DFT results

Q: What does MS1 give for cubic MgTe [Fm-3m, #225]?
A: The onset of strong absorption (10 per μm) is 2.839 eV, the reflectance at 589 nm is 27.61 %, the refractive index at 589 nm is 3.215, the extinction coefficient at 589 nm is 0.000, the refractive index at 193 nm is 1.587 and the extinction coefficient at 193 nm is 2.770.

Task: estimate the hybrid DFT (HSE06) result for triclinic Ir3RhP8 [P1, #1].
Answer: onset of strong absorption (10 per μm) 2.321 eV, reflectance at 589 nm 38.54 %, refractive index at 589 nm 4.263, extinction coefficient at 589 nm 0.216, refractive index at 193 nm 2.430 and extinction coefficient at 193 nm 2.605

Q: What does DFT (PBEsol) give for orthorhombic ordered Mg0.5Zn0.5Ag2SiS4 [Amm2, #38]?
A: The onset of strong absorption (10 per μm) is 2.915 eV, the reflectance at 589 nm is 23.78 %, the refractive index at 589 nm is 2.897, the extinction coefficient at 589 nm is 0.122, the refractive index at 193 nm is 2.450 and the extinction coefficient at 193 nm is 1.757.

Task: estimate the HSE12 result for orthorhombic CsSr2SbO5 [Immm, #71].
Answer: onset of strong absorption (10 per μm) 5.936 eV, reflectance at 589 nm 8.544 %, refractive index at 589 nm 1.826, extinction coefficient at 589 nm 0.000, refractive index at 193 nm 2.216 and extinction coefficient at 193 nm 0.425

Q: What does MGGAC give for AgLiCdSiS4 [I-4]?
A: The onset of strong absorption (10 per μm) is 4.059 eV, the reflectance at 589 nm is 15.18 %, the refractive index at 589 nm is 2.277, the extinction coefficient at 589 nm is 0.000, the refractive index at 193 nm is 2.439 and the extinction coefficient at 193 nm is 1.257.

Q: What does HLE17 give for rhombohedral Ca2MgV2O8 [R-3m, #166]?
A: The onset of strong absorption (10 per μm) is 3.729 eV, the reflectance at 589 nm is 13.85 %, the refractive index at 589 nm is 2.185, the extinction coefficient at 589 nm is 0.000, the refractive index at 193 nm is 1.923 and the extinction coefficient at 193 nm is 1.066.

Q: What does HLE16 give for monoclinic ordered Al1.5Ga2.5C3 [Pm, #6]?
A: The onset of strong absorption (10 per μm) is 2.890 eV, the reflectance at 589 nm is 28.74 %, the refractive index at 589 nm is 3.309, the extinction coefficient at 589 nm is 0.070, the refractive index at 193 nm is 2.474 and the extinction coefficient at 193 nm is 1.905.

Q: What does GW (G0W0@r2SCAN) give for triclinic AgLiCdSiSe2S2 [P1, #1]?
A: The onset of strong absorption (10 per μm) is 3.820 eV, the reflectance at 589 nm is 17.11 %, the refractive index at 589 nm is 2.411, the extinction coefficient at 589 nm is 0.000, the refractive index at 193 nm is 2.338 and the extinction coefficient at 193 nm is 1.499.

Task: estimate the GW (G0W0@r2SCAN) result for monoclinic Cs2Sr4BiSbO10 [C2/m, #12].
Answer: onset of strong absorption (10 per μm) 4.535 eV, reflectance at 589 nm 9.368 %, refractive index at 589 nm 1.882, extinction coefficient at 589 nm 0.000, refractive index at 193 nm 2.165 and extinction coefficient at 193 nm 0.145

Q: What does hybrid DFT (HSE06) give for monoclinic ordered ZnAl0.5In0.5NO [Pc, #7]?
A: The onset of strong absorption (10 per μm) is 3.459 eV, the reflectance at 589 nm is 14.42 %, the refractive index at 589 nm is 2.225, the extinction coefficient at 589 nm is 0.001, the refractive index at 193 nm is 2.388 and the extinction coefficient at 193 nm is 0.644.

Q: What does DFT (r2SCAN) give for orthorhombic Zn3TeSe2 [I212121, #24]?
A: The onset of strong absorption (10 per μm) is 2.772 eV, the reflectance at 589 nm is 30.52 %, the refractive index at 589 nm is 3.461, the extinction coefficient at 589 nm is 0.159, the refractive index at 193 nm is 1.579 and the extinction coefficient at 193 nm is 2.246.

Task: estimate the DFT (PBEsol) result for lithium niobate-type MgTiO3.
Answer: onset of strong absorption (10 per μm) 3.617 eV, reflectance at 589 nm 17.04 %, refractive index at 589 nm 2.406, extinction coefficient at 589 nm 0.000, refractive index at 193 nm 2.314 and extinction coefficient at 193 nm 0.962
Experiment gives MgTiO3 (geikielite (hexagonal), R-3) a refractive index of 2.19 (mean index).